Computed values

amorphous In-Ga-Zn oxide (In:Ga:Zn = 2:3:1), In atom (neighbours O at 2.03, 2.07, 2.09, 2.21 and 2.28 Å; nearest metal Zn at 2.93 Å; 2.31 Å from the defect) at an O vacancy (charge +1; the missing O was bonded to 1 In and 2 Ga; nearest metals Ga at 1.8 Å, Ga at 2.0 Å, In at 2.3 Å, Ga at 3.4 Å and Zn at 3.6 Å) by LAK on r²SCAN geometries (remark: not checked against measurements; a learned potential made the glass; the isotropic part lacks core polarization; this form is never the stable one in HSE06) -> isotropic hyperfine constant A_iso of ¹¹⁵In 84.0 MHz, smallest-magnitude principal value of the ¹¹⁵In hyperfine tensor 78.0 MHz, second-strongest principal hyperfine coupling to the indium-115 nucleus 79.0 MHz, ¹¹⁵In HFCC (largest-magnitude principal component) 96.0 MHz